Calculated properties

Calculations on the aqueous oxidation of the Si-Si bond of SiH2F-SiH3 (a cluster model of silicon) by ClO⁻ (3 further explicit waters, etchant at 1 mol/L, multistep oxidation) with LC-ωPBE-D3(BJ)/SMD//B3LYP-D4 (remark: this method missed its lab check; no saddle was found, so a constrained structure stands in for it) yield a free energy of the Si–O bond-forming transition state TS1 relative to the isolated reactants at 25 °C of 45.3 kJ mol⁻¹. With r2SCAN, we obtain for interstitial N next to a vacancy of Mo in Al8Mo3 [C2/m] (vacancy on the 4i Mo site, cell with β = 101°) (remark: not checked against measurements) a formation energy relative to the most stable N site in the extreme Al-rich limit, where a native defect has zero formation energy of 0.00 eV, a formation energy relative to the most stable N site in the extreme Mo-rich limit, where a native defect has zero formation energy of 2.47 eV and a defect formation energy relative to the lowest-energy N site, with chemical potentials halfway between their extremes of 1.08 eV. Calculations on the gas-phase dissociative ionization e⁻ + InH(NMe2) → InH + NMe2⁺ (rearranged) + 2 e⁻ with ωB97M-V//ωB97X-D3(BJ) (remark: not checked against measurements) yield a thermochemical threshold at 0 K of 6.80 eV. With rev-vdW-DF2, we obtain for the band of the rock of NH2 bonded to Si (3 modes per cell) at the reacting site before the step N-H* + Hf(NMe2)4 → N-Hf(NMe2)3* + HNMe2 on NH2/NH-terminated amorphous Si3N4 (4.3 NH2/nm², 4.3 NH/nm²) (A_cell = 1.2 nm²) (remark: not checked against measurements; one small patch, and a learned potential made the glass) an infrared band strength per cell for out-of-plane polarisation of 6.2 km/mol. With r2SCAN+rVV10, we obtain for the band of the bend of OH bonded to Hf (mixed with the Hf-O stretch of OH bonded to Hf; torsion of OH bonded to Si; one mode per cell) at the reacting site after the step Hf-O-H* + InMe3 → Hf-O-InMe2* + CH4 (earlier: HfCl4 binds at O-H and loses Cl as HCl, then H2O replaces the grafted group's Cl with OH, releasing HCl (three times)) on low-cristobalite SiO2(101) (single-silanol coverage: 4.9 nm⁻²) (A_cell = 1.6 nm²) (remark: the product may have lower forms) a contrib. of named motion to band of 48 %. Calculations on one Hf atom on free-standing single-layer h-BN with a tetravacancy (one N and its three neighbours) where O replaces each of the 6 rim atoms with rev-vdW-DF2 on r2SCAN+rVV10 geometries (remark: not checked against measurements; assumes that the spin changes freely) yield a trans-sheet penetration energy barrier measured from the as-landed position of 0.41 eV. With RPBE//r2SCAN+rVV10, we obtain for the reaction Hf(OH)2* + F* + H2O(g) → Hf(OH)3* + HF(g) at a top Hf atom (originally bonded to 6 F; already out on the surface, 6.3 Å from its lattice site) on fluorinated monoclinic HfO2(-111) surface at a F coverage of 18.3 nm⁻² (on a reconstructed surface, cell area 1.31 nm²) (remark: not checked against measurements; includes a rearrangement of the surface; the surface has many rebuilt forms, and lower ones may exist; the surface is metastable, as it has a lower form) a reaction energy of the ligand's uptake of 0.20 eV. Calculations on the Hf_Zr–La_Zr center in monoclinic O2Zr (charge 0, spin 1/2, about C1 symmetry, nucleus: Zr with 7 O at 2.01 to 2.35 Å, 2.12 Å from the atom with the most spin) with r2SCAN on HSE06 geometries (remark: a lower, rearranged state exists; the isotropic part is numerically unsure by about 3 MHz; the isotropic part lacks core polarization; in a test radical the isotropic part was over 25% off the all-electron value) yield a ⁹¹Zr Fermi contact term A_iso of 11.6 MHz. Calculations on polar orthorhombic (Pca21) HfO2 with Lu on 6.25% of the cation sites and compensating vacancies on 1.56% of the O sites ((111) film at +2% biaxial strain, one quasi-random Hf30Lu2O63 cell) with LDA (remark: not checked against measurements) yield a mean static dielectric constant at fixed strain of 23.5, a static dielectric constant perpendicular to the film plane at constant strain of 22.2, an ε∞ (mean) of 5.08, a static dielectric tensor component ε11 at fixed strain, with 1 along the long axis a of 20.2, a b-axis static k value at fixed strain of 25.3 and a static k value along the polar c axis at fixed strain of 25.1. With r2SCAN, we obtain for CoSi2 [#225] (fluorite lattice, pulled along [211], free to deform laterally and in shear) (remark: past the first instability in r2SCAN) a transverse strain along [01-1] at 10% tensile strain of -6.0 %, a transverse strain along [01-1] at 11.2% tensile strain of -6.9 %, a transverse strain along [01-1] at 11.9% tensile strain of -7.2 %, a transverse strain along [01-1] at 12.5% tensile strain of -7.5 %, a transverse strain along [01-1] at 13.8% tensile strain of -8.0 % and a transverse strain along [01-1] at 15% tensile strain of -8.3 %. Calculations on the reaction WOCl4* → WOCl3* + Cl* on Si-terminated tetragonal WSi2(112) precovered with 4.8 CH3 per nm² (1.24 nm² cell) with rev-vdW-DF2 (remark: this method missed its lab check on clean surfaces' barriers; the surface itself rearranges; the layer rearranges into a higher form than its reference, and a lower one may exist; DFT didn't follow the whole path) yield an Ea,app (from the gas-phase reactant) of 0.75 eV. Calculations on an O vacancy near the interface of amorphous Al2O3 on ZnO(11-20) (2.4 Å into the ZnO from interface 2, at a site bonded to 4 Zn, Fermi level at the VBM of ZnO, against O2 molecules) with r2SCAN (remark: one site in one model; not converged with the cell's size; not checked against measurements) yield a defect formation energy E_f for q = +2 of 2.06 eV, a defect formation energy E_f for q = +1 of 3.25 eV and a defect formation energy E_f for q = 0 of 4.05 eV. Calculations on the Ti_Ce defect in ceria (CeO2) [#225] with DD-RSH-CAM (remark: this charge state isn't settled) yield a shortest Ti–O bond length, q = +4 of 1.89 Å and a displacement of Ti from the lattice site in charge state +4 of 0.76 Å. Calculations on an O atom (bonded to 2 Si and Ti of the surface) of reacted Mo(CO)6 (split into C6MoO5 (on Si and Ti) and O (on Si and Ti)) on bare (001) surface of C54-TiSi2 (coverage = 0.64/nm2) with PBEsol ΔSCF on r2SCAN+rVV10 geometries (remark: its lab check passed, but had no case like this; the thin slab distorts; the surface is metastable, as it has a lower form; other products may be lower) yield a BE(O 1s) relative to the Fermi edge with single-line experimental calibration of 531.55 eV. With LAK on r2SCAN geometries, we obtain for a Zn atom (bonded to 4 O; 3.79 Å from the defect) at interstitial H (charge -1; as a hydroxyl; nearest metals Ga at 2.4 Å, Zn at 2.4 Å, Zn at 2.8 Å, Zn at 3.0 Å and Zn at 3.1 Å) in a-Ga-Zn-O (cation ratio Ga:Zn = 1:5) (remark: such values missed their lab check; a learned potential made the glass; metals trap two of the electrons, and in HSE06 such forms are almost never as stable as charge +1; includes a lasting rearrangement of the glass) a ⁶⁷Zn C_Q of 18.6 MHz. Calculations on the reaction MoO2(acac)2* → MoO2(acac)* + acac* on Mo(110) precovered with 1.1 acac per nm² (1.75 nm² cell, acac: acetylacetonate) with r2SCAN+rVV10//rev-vdW-DF2 (remark: the same calculation in rev-vdW-DF2 missed its lab check on clean surfaces' barriers; the program warned about an electronic state; the barrier may be far too high, as the path may not begin at the reactant's lowest pose; the search may have missed a lower arrangement of the layer) yield a barrier height from the adsorbed reactant to the transition state of 0.58 eV. Calculations on polar orthorhombic (Pca21) Hf0.5Zr0.5O2 with Al on 6.25% of the cation sites and Cl on 3.12% of the anion sites (stress-free, one quasi-random Hf15Zr15Al2O62Cl2 cell, uniform polarization reversal through the tetragonal structure) with HSE06 on r2SCAN+rVV10 geometries (remark: not checked against measurements; the tetragonal structure is distorted; the reversed state isn't stable) yield a barrier height to the tetragonal (t) phase of 25.2 meV per formula unit. With RPBE on r2SCAN geometries, we obtain for vacancy-mediated indium diffusion in MoP [#187] (substitutional on the P site, paired with a P vacancy, chemical potentials limited by the elemental phases or spontaneous vacancy formation, competing compounds neglected) (remark: the same calculation in r2SCAN missed its lab check; diffusion in real samples may be far faster) a Q with thermal equilibrium vacancies (Mo-rich limit) of 3.32 eV and a Q with thermal equilibrium vacancies (P-rich limit) of 4.57 eV. With r2SCAN ΔSCF on r2SCAN+rVV10 geometries, we obtain for a surface O atom (bonded to H and 2 Al; donating an H bond to O; 3.4 Å below the adsorbate-free surface's top heavy atom) beside intact adsorbed Ta(NMe2)5 on amorphous Al2O3 bearing 7.2 OH groups per square nanometer (coverage = 0.45/nm2) (remark: its lab check passed, but had no case like this; one small patch, and a learned potential made the glass; the surface is metastable, as it has a lower form; partly dissociated, with a bond stretched by over 18%; at best metastable, as a reacted form is lower; a bond of the surface opens) an O 1s core-level binding energy (CLBE, from the surface's pre-adsorption vacuum level, aligned to one measured peak) of 536.80 eV, a binding energy offset of the oxygen 1s photoemission peak from the substrate's own peak of 0.76 eV, a ΔBE_initial(O 1s) vs. substrate peak of 0.36 eV and a final-state relaxation term in BE(O 1s) − BE(substrate O 1s) of 0.40 eV. Calculations on gaseous IrH(hfac)Cl(CO) (hfac: hexafluoroacetylacetonate) with ωB97X-D3(BJ) yield a dipole moment μ of 3.08 D. With PBEsol, we obtain for C on the Si site at the tetragonal MoSi2(110)/N-terminated wurtzite AlN(000-1) coincidence interface (solute coverage 1 atom per 0.71 nm², 4:9 coincidence cell, 0.1° rotation, AlN strained -2.8% and -3.1%) (remark: not checked against measurements; an idealized interface, with no sites tried inside the AlN; the solute relaxes over 1 Å off that site) a segregation energy at the most stable site, relative to a substitutional site in bulk MoSi2 (negative = favorable segregation) of -1.31 eV. With r2SCAN ΔSCF on r2SCAN+rVV10 geometries, we obtain for a Cl atom (bonded to Si) of intact adsorbed SiMeCl3 on bare Rh(111) (coverage 1.01 per nm²) (remark: its lab check passed, but had no case like this; at best metastable, as a reacted form is lower; the hole is probably overscreened in this small cell; a charge-transfer final state, so the main line may lie higher) a BE(Cl 2p3/2) relative to the Fermi edge with single-line experimental calibration of 200.60 eV. With BEEF-vdW + harmonic transition-state theory on rescaled rev-vdW-DF2 geometries and vibrations, we obtain for inward diffusion of S at the Si/Ti-terminated TiSi(210) surface (axes b < c < a, 1.0 S atoms/nm², from its most stable site on the surface to that up to 2.15 Å deep) (remark: not checked against measurements; the saddle leads to a state with a displaced host atom) a common logarithm of the first-order rate constant (s⁻¹) at 200 °C of -31.0, a common logarithm of the first-order rate constant (s⁻¹) at 300 °C of -23.5 and a common logarithm of the first-order rate constant (s⁻¹) at 400 °C of -18.1. With r2SCAN, we obtain for an O atom (bonded to 2 In and 1 Ga; to 3 In and 1 Ga without the defect; 2.78 Å from the defect) at an O vacancy with one H 2.5 Å away (charge -1; as H on metal; the missing O was bonded to 3 In and 1 Zn; the metals nearest to the vacant site are In at 1.6 Å, In at 1.8 Å, Zn at 2.7 Å, In at 2.7 Å and In at 3.3 Å) in amorphous mixed oxide of indium, gallium and zinc in the atomic proportions 5:1:3 (remark: not checked against measurements; a learned potential made the glass; metals trap two of the electrons, and in HSE06 such forms are almost never as stable as charge +1; without the cell's charged background, about 0.2 eV higher per unit of positive charge; with the core hole its sign may differ) an initial-state contribution to the O 1s binding energy shift from the average over O atoms in the defect-free film of -0.56 eV and an O 1s binding energy shift without final-state effects, relative to the same atom in the absence of the defect of -0.33 eV. With HSE06 on r2SCAN geometries, we obtain for an O atom (bonded to 3 Ga; 3.18 Å from the defect) at an O vacancy holding one H (charge -1; as H on metal; the missing O was bonded to 2 In and 1 Ga; nearest metals In at 1.9 Å, In at 1.9 Å, Ga at 1.9 Å, In at 3.3 Å and Ga at 3.5 Å) in a-In-Ga-O (cation ratio In:Ga = 1:2) (remark: such values missed their lab check; a learned potential made the glass; metals trap two of the electrons, and in HSE06 such forms are almost never as stable as charge +1) a nuclear quadrupole coupling constant C_Q of ¹⁷O of 4.44 MHz. Calculations on antipolar orthorhombic (Pbca) ZrO2 doped with 12.5 cat.% Al, charge-compensated by oxygen vacancies on 3.12% of the O sites (Zr28Al4O62 SQS supercell, one configuration, matched to the polar phase's (001) plane at 0% biaxial strain, own lowest-energy orientation) with r2SCAN+rVV10 (remark: not checked against measurements) yield a shortest pseudocubic lattice parameter of 5.005 Å, an intermediate pseudocubic lattice parameter of 5.027 Å and a longest pseudocubic lattice constant of 5.243 Å. With optB88-vdW//rev-vdW-DF2, we obtain for the reaction Mo(NH2)(CO)4* → Mo(CO)4* + NH2* on Mo/N-terminated β-Mo2N(001) (remark: the same calculation in rev-vdW-DF2 missed its lab check; a ligand is bound by another atom than usual) a barrier height from the adsorbed reactant to the transition state of 0.83 eV. Calculations on CH2OH adsorbed on Ru(0001) precovered with 1.9 chd per nm² (1.59 nm² cell, chd: 1,3-cyclohexadiene) with optB88-vdW//rev-vdW-DF2 (remark: the same calculation in rev-vdW-DF2 missed its lab check on clean surfaces; the clean surface's cell may differ in width) yield a change in adsorption energy relative to the clean surface (positive = weaker binding) of 0.15 eV. With optB88-vdW//rev-vdW-DF2, we obtain for the reaction CNH2* → CNH* + H* on Al-terminated Ni2Al3(10-11) (remark: not checked against measurements) a reaction energy with each species adsorbed separately of -0.10 eV. Calculations on the intermediate in the aqueous cleavage of the Ga-N bond of Ga(OH)F(H2O)-NHGa(OH)2(H2O) (a cluster model of GaN) by H2O2 (keeping its O-O bond) (3 further explicit waters, etchant at 1 mol/L, a path on which the metal first binds the new group; at this point: with the bond whole and a new group other than water on the metal) with B3LYP-D4/C-PCM yield an interatomic distance r(Ga-N) for the bond to the departing group of 1.955 Å. Calculations on the Zn_Al–H_i center in AlN (charge -1, spin 1/2, about Cs symmetry, nucleus: N with 4 Al at 1.87 to 1.92 Å and 1 H at 2.14 Å, 2.14 Å from the atom with the most spin) with HSE06 (remark: this charge is never the stable one) yield a p contribution to the site's PAW-sphere spin magnetisation of 0.037 electrons. With LDA, we obtain for rock-salt GaN co-doped with 12.5 at.% Zn and 4.17 at.% W (cation basis) (fully relaxed, single Ga40Zn6W2N48 SQS) (remark: not checked against measurements) an a lattice parameter of 4.210 Å.